First-principles data

When Ca3Ce2ZrN6 (C2/m) is calculated with r2SCAN meta-GGA, the calculated least direct gap is 1.59 eV.

When Sr2Ir2GaSi (P4mm) is calculated with r2SCAN meta-GGA (remark: metallic, and in good metals electrons carry most of the heat), the electronic thermal conductivity by Wiedemann Franz at 300 K is 21 W/(m K), the bulk over shear modulus is 1.23, the longitudinal sound speed is 3.54 km/s, the transverse sound speed is 2.21 km/s, the mean sound speed is 2.43 km/s, the Debye temperature is 254 K and the minimum lattice thermal conductivity is 0.54 W/(m K).

When NaClO2·3H2O (P-1) is calculated with r2SCAN+rVV10, the energy of formation is -1.0 eV/atom.

When C10H18N2O7 (Pc) is calculated with r2SCAN+rVV10, the mean Bader basin volume (C) is 6.6 Å³, the mean Bader basin volume (H) is 4.6 Å³, the mean Bader basin volume (O) is 16.5 Å³ and the mean Bader basin volume (N) is 8.2 Å³.

When LaWC2 (Pnma) is calculated with r2SCAN meta-GGA, the reflectance (450 nm) is 41 %, the reflectance (550 nm) is 42 %, the reflectance (633 nm) is 45 % and the reflectance (650 nm) is 45 %.

We ran HSE06 hybrid DFT on KSeCN (P21/c) and found that its calculated band gap is 5.0 eV.

We ran r2SCAN meta-GGA on CePdP (P63/mmc) and found that its colour CIELAB (L*) is 74, its colour CIELAB (a*) is 1, its colour CIELAB (b*) is 8 and its colour CIELAB (C*) is 8.

We ran r2SCAN shifted to the HSE06 gap on YBiO2Se (P21/m) and found that its refractive index at long wavelengths is 2.53, its electronic permittivity is 6.40, its refractive index at 589 nm is 2.70, its birefringence at long wavelengths is 0.140, its birefringence at 589 nm is 0.177 and its Abbe number is 12.